Computed values

DFT-r2SCAN gives PtBe5 in F-43m a Pt 5d PDOS per atom integrated over occupied states of 8.7 and a centre of gravity of the occupied Pt 5d states with respect to the top of the valence band of -5.19 eV. DFT-r2SCAN predicts that WCoP2 in P6_3/mmc has a Fermi-level density of states of 0.47 per eV per atom.